HISS run on O monovacancy with additional H and F near the interface of amorphous InGaZnO4 capped with amorphous SiO2 (model 2), 1.2 Å from interface 1 on the amorphous InGaZnO4 side (remark: one site in one model; shallow levels aren't counted) finished: stable charge state across the a-InGaZnO4 band gap = 2 e